DFT results

## Ca2HfVO6 in P21/c
r²SCAN+U results
calculated direct gap Eg^dir: 1.03 eV
calculated band-gap energy (incl. SOC): 0.90 eV